{"compound": "rock-salt cesium fluoride", "space_group": "Fm-3m", "system": "+0.8% uniaxial strain along [001]", "method": "GW (G₀W₀@PBE)", "calculated smallest direct gap [eV]": 8.580}
{"compound": "FePd2Cu", "space_group": "P4/mmm", "system": "-0.75% uniaxial strain along [001]", "method": "MACE-MPA-0 (machine-learned potential)", "lowest optical phonon at the zone centre (negative if imaginary) [cm⁻¹]": 104.3}
{"compound": "LaAgMo2O8 (silver lanthanum molybdate)", "space_group": "I-4", "system": "at 5 GPa", "method": "RS-DDH+SOC", "calculated band gap [eV]": 4.1}
{"compound": "AgLi4NBr2", "space_group": "R-3m", "method": "PBEsol", "remark": "without LO-TO splitting", "highest zone-center phonon frequency [cm⁻¹]": 654}
{"compound": "Na2NiPd2", "space_group": "C2/m", "method": "HISS", "remark": "doubtful", "energy of mixing from Na2Pd3 and Na2Ni3 in the Immm structure [meV/atom]": -133.2}
{"compound": "Sr3AsSb", "space_group": "Pmmn", "system": "on the lattice of Sr3AsBi", "method": "GW (G₀W₀@r2SCAN)", "calculated smallest direct gap [eV]": 1.669}
{"compound": "MgIr3", "space_group": "Imm2", "method": "PET-OMat-S (machine-learned potential)", "shear modulus (Hill average) [GPa]": 114.8, "Young's modulus (Hill average) [GPa]": 298.4, "Poisson's ratio (Hill average)": 0.300, "longitudinal speed of sound in a polycrystal [km/s]": 4.865, "transverse speed of sound in a polycrystal [km/s]": 2.602, "elastic Debye temperature [K]": 353.1}
{"compound": "MgPb2SSe2", "space_group": "P-3m1", "method": "PET-OMAD-S (machine-learned potential)", "elastic constant C44 [GPa]": 40.47, "Poisson's ratio (Hill average)": 0.265, "longitudinal speed of sound in a polycrystal [km/s]": 3.656, "transverse speed of sound in a polycrystal [km/s]": 2.067, "elastic Debye temperature [K]": 234.8}
{"compound": "Zr6AlC", "space_group": "R-3", "method": "PBEsol", "remark": "without LO-TO splitting", "highest zone-center phonon frequency [cm⁻¹]": 573}
{"compound": "MgCd3S4", "space_group": "R3m", "system": "-1.5% biaxial strain in the (10-10) plane", "method": "PBEsol", "volume [Å³ per atom]": 24}
{"compound": "L12 ZrPt3", "space_group": "Pm-3m", "method": "r2SCAN-L", "density of states within about 0.2 eV of the Fermi level [states/eV per atom]": 0.201, "mean Fermi velocity [10⁵ m/s]": 3.420}
{"compound": "CrS2", "space_group": "Pa-3", "method": "SevenNet-l3i5 (machine-learned potential)", "lowest optical phonon at the zone centre (negative if imaginary) [cm⁻¹]": 133.5}
{"compound": "wurtzite gallium phosphide", "space_group": "P63mc", "system": "+1.5% biaxial strain in the (10-10) plane, other dimensions held", "method": "optB88-vdW", "energy relative to the unstrained cell [meV/atom]": 5.139, "mean in-plane stress, positive in tension [GPa]": 2.712}
{"compound": "ZrNb", "space_group": "Fd-3m", "method": "MACE-MPA-0 (machine-learned potential)", "formation energy [eV per atom]": 0.1}
{"compound": "Cd4SSe2Te", "space_group": "P4/mmm", "method": "BEEF-vdW", "formation energy [eV per atom]": -0.4}
{"compound": "TiAuAl", "space_group": "P-6m2", "method": "r2SCAN", "formation energy [eV per atom]": -0.5}